Calculated properties

According to DFT-PBEsol, monoclinic tantalum diarsenide in C2/m has a theoretical band-gap energy of 0.0 eV.
At the DFT-HSE06 level, rhombohedral Li2KAsBr6 in R-3 shows a theoretical band-gap energy of 4.0 eV.